Computed values

- AsCdScSe [R3m]: mBEEF V/N 29.1 Å3/atom
- CSbZr₂ [P6₃/mmc]: MS1 calculated E_g 0.00 eV